First-principles data

monoclinic Te<sub>12</sub>Ti<sub>3</sub>Zr (space group Cm, #8) | HSEsol (remark: doubtful: it includes the strain energy of another functional's geometry) | enthalpy of mixing ΔH<sub>mix</sub> from the P21/m end members ZrTe<sub>3</sub> and TiTe<sub>3</sub> 6.947 meV atom⁻¹